Calculated properties

| formula | symmetry | system | functional | result |
|---|---|---|---|---|
| MnFe2Co3 | P4/mmm | -2.4% biaxial strain in the (110) plane | r²SCAN+rVV10 | DOS near EF (about ±0.2 eV) 0.176 states/eV per atom; spin polarisation in the vicinity of the Fermi level 64.69 %; largest atomic spin magnetic moment 3.292 μB; E(ε) − E(0) 20.14 meV atom⁻¹; mean in-plane stress σ∥ (positive = tensile) -12.43 GPa |
| V₃Mo₃Ge₂Si | P6̄2m, No. 189 | - | HSE06 | calculated band gap Eg 0.0 eV |